compound	symmetry	system	functional	theoretical band gap [eV]
Zr3Pt2AuAl3	P-62m	(10-10) surface, 17.7 Å film	rVV10	0.0